Computed values

adsorbed CHCCCH on the Si-terminated (011) facet of IrSi (axes chosen so that b < a < c); rev-vdW-DF2 (remark: this method missed its lab check on binding energies); harmonic-oscillator adsorption free energy at 10 Pa, 200 °C: -1.64 eV; harmonic-oscillator adsorption free energy at 10 Pa, 300 °C: -1.35 eV; harmonic-oscillator adsorption free energy at 10 Pa, 400 °C: -1.06 eV
tetragonal P42/nmc ZrO₂ with Ta substituting 12.5% of the cation sites and N substituting 6.25% of the anion sites, cell and ions relaxed to zero stress, single Zr₂₈Ta₄O₆₀N₄ SQS cell; HSE06 (remark: not checked against measurements); direction-averaged optical permittivity: 4.94
tetragonal (P42/nmc) HfO2 with uncompensated vacancies on 3.12% of the O sites, clamped to the polar phase's (111) plane at -2% biaxial strain, in its own lowest orientation, Hf32O62 cell; r²SCAN+rVV10 (remark: the tetragonal cell is distorted, and is tetragonal only on average); average Bader charge per Hf atom: 2.65 e; average Bader charge per O atom: -1.37 e
amorphous In-Ga-Zn oxide (In:Ga:Zn = 2:2:1), Ga atom (bonded to 5 O; 3.87 Å from the defect) at interstitial H (charge +1; as a hydroxyl; nearest metals Ga at 2.3 Å, Ga at 2.5 Å, Zn at 2.6 Å, In at 2.7 Å and Zn at 3.2 Å); r2SCAN (remark: such values missed their lab check; a learned potential made the glass); gallium-71 quadrupolar coupling C_Q: -20.3 MHz; electric-field-gradient (EFG) asymmetry η: 0.53
BF₃ adsorbed on single-layer MoS₂ without a substrate, non-dissociative adsorption, θ = 0.72 nm⁻²; ωB97M-V//r²SCAN+rVV10 (remark: not checked against measurements); E_slab+ads − E_slab − E_ads,free: -0.26 eV
bare (110)-oriented tungsten surface, C atom (in C6H15O3Si; bonded to 3 H and C; one of 3 alike) of reacted Si(OEt)4 (split into C6H15O3Si (on W) and C2H5O (on W)), 0.88 nm⁻² coverage; r²SCAN ΔSCF on r²SCAN+rVV10 geometries (remark: not checked against measurements; other products may be lower); core-level C 1s binding-energy shift (relative to C bonded to 3 H and C in gaseous Si(OEt)4, after adding the adsorbate-free surface's work function): -0.60 eV; initial-state part of the C 1s shift (relative to C bonded to 3 H and C in gaseous Si(OEt)4, after adding the adsorbate-free surface's work function): 1.44 eV; final-state (screening) part of the C 1s shift (relative to C bonded to 3 H and C in gaseous Si(OEt)4, after adding the adsorbate-free surface's work function): -2.04 eV
amorphous mixed oxide of indium, gallium and zinc in the atomic proportions 2:1:1, O atom (bonded to 4 In; 3.94 Å from the defect) at an O vacancy (charge +2; the missing O was bonded to 3 In and 1 Zn; nearest metals In at 2.4 Å, Zn at 2.5 Å, In at 2.6 Å, In at 2.6 Å and In at 3.4 Å); r2SCAN (remark: such values missed their lab check; a learned potential made the glass); ¹⁷O C_Q: 2.12 MHz; electric-field-gradient (EFG) asymmetry η: 0.86
gas-phase dissociation GeF4(PMe3)⁻ (in loosely held pieces) → GeF3(PMe3) + F⁻; ωB97M-V//ωB97X-D3(BJ) (remark: not checked against measurements); dissociation energy D_0: 2.84 eV